{"formula": "C16H10ZnN4S4", "sg": "C2", "case": "-1% biaxial strain in the (010) plane", "xc": "HSE06+D3(BJ)", "calculated band gap [eV]": 3.61}
{"formula": "trigonal VZr3C2P2", "sg": "P-3m1, No. 164", "xc": "HSE", "density of states within about 0.4 eV of the Fermi level [states/eV per atom]": 0.310}
{"formula": "monoclinic In2GeF6", "sg": "C2/m, No. 12", "xc": "HSE", "calculated smallest direct gap [eV]": 3.624, "median energy of the optical transitions [eV]": 6.090}
{"formula": "rhombohedral CrCsTe2", "sg": "R3m, No. 160", "xc": "WC", "hole mass (harmonic mean over directions) [m_e]": 1.691, "largest spin moment on one atom [μB]": 2.876, "magnetocrystalline anisotropy (positive for an easy axis) [meV/atom]": 0.056, "magnetocrystalline anisotropy per volume (positive for an easy axis) [MJ/m³]": 0.289, "orbital moment of the most magnetic element [μB]": 0.037}
{"formula": "monoclinic CaGe4O9", "sg": "C2, No. 5", "case": "biaxially strained by +1% in the (010) plane, cell otherwise fixed", "xc": "GGA-PBEsol", "remark": "doubtful", "hole mass (harmonic mean over directions) [m_e]": 3.762}
{"formula": "Nb4Ru4CN3", "sg": "P-1", "xc": "r²SCAN", "volume [Å³/atom]": 12.0}
{"formula": "hexagonal CdPbSe2", "sg": "P63mc, No. 186", "case": "uniaxially strained by -4.5% along [11-20]", "xc": "LDA", "mean electron effective mass [m_e]": 0.24}
{"formula": "A15 V3Sb", "sg": "Pm-3n, No. 223", "xc": "r²SCAN", "remark": "doubtful: the average over energy may be far from the value at the Fermi level itself, and can even change the other way", "density of states within about 0.2 eV of the Fermi level [states/eV per atom]": 0.473}
{"formula": "tetragonal VInCd2As4", "sg": "I-4, No. 82", "case": "under biaxial strain of +1.5% in the (001) plane", "xc": "r²SCAN", "strain normal to the (001) plane [%]": -2.121}
{"formula": "orthorhombic TiLaNO2", "sg": "I212121, No. 24", "xc": "r2SCAN+rVV10", "remark": "doubtful", "hole mass (harmonic mean over directions) [m_e]": 0.922}
{"formula": "GaSF", "sg": "Amm2", "xc": "r2SCAN+D3(BJ)", "calculated band gap [eV]": 2.43}
{"formula": "triclinic C18H15ClF3NO", "sg": "P1, No. 1", "xc": "SevenNet-l3i5+D3(BJ) (machine-learned potential)", "remark": "without LO-TO splitting", "highest zone-center phonon frequency [cm-1]": 3324}
{"formula": "tetragonal Fe5Mn2Ti", "sg": "I4/mmm, No. 139", "xc": "GGA-PBEsol", "remark": "doubtful: it relaxed to a cell whose proportions differ from the given one's by over 8%", "bulk modulus [GPa]": 187}
{"formula": "hexagonal In3Ni2Zr", "sg": "P6/mmm, No. 191", "xc": "RPA@r2SCAN", "formation energy [eV/atom]": -0.05}
{"formula": "monoclinic CuRh2", "sg": "P2/m, No. 10", "xc": "GGA-PBEsol", "mean distance from the Rh site to its 12 nearest neighbours [Å]": 2.638}
{"formula": "monoclinic C7H8N4Te", "sg": "P21, No. 4", "xc": "LDA", "remark": "doubtful: it includes the strain energy of another functional's geometry", "formation energy [eV/atom]": -0.08}
{"formula": "Zr2Pd7", "sg": "C2/m", "xc": "EAM (force field)", "bulk modulus [GPa]": 180}
{"formula": "CoNiAl2", "sg": "P4/mmm", "xc": "SCAN", "density of states within about 0.2 eV of the Fermi level [states/eV per atom]": 0.491, "mean Fermi velocity [10⁵ m/s]": 4.203}
{"formula": "trigonal Pd3Mn2Ge", "sg": "P-3m1, No. 164", "case": "under 6 GPa pressure", "xc": "HSE", "elastic constant C13 [GPa]": 111.9, "elastic constant C33 [GPa]": 277.7, "elastic constant C44 [GPa]": 31.02, "largest spin moment on one atom [μB]": 4.399, "Poisson's ratio (Hill average)": 0.392, "longitudinal speed of sound in a polycrystal [km/s]": 4.764}
{"formula": "orthorhombic Ni4PdCoPt2Si4", "sg": "Amm2, No. 38", "xc": "SOGGA11", "density of states within about 0.4 eV of the Fermi level [states/eV per atom]": 0.439}
{"formula": "C5H5FIN", "sg": "P21/m", "xc": "DD-RSH-CAM", "calculated band gap [eV]": 4.71}
{"formula": "orthorhombic IrCuMo4WTa", "sg": "Pmm2, No. 25", "case": "biaxially strained by +3% in the (010) plane, cell otherwise fixed", "xc": "HISS", "remark": "doubtful: the average over energy may be far from the value at the Fermi level itself, and can even change the other way", "density of states within about 0.2 eV of the Fermi level [states/eV per atom]": 0.627}
{"formula": "CuCoSnSe4", "sg": "Imma", "case": "on the lattice of CuCoSnS4", "xc": "r²SCAN", "calculated band gap [eV]": 0.20}
{"formula": "LiSrHfNbO6", "sg": "F-43m", "xc": "WC", "mean electron effective mass [m_e]": 0.47}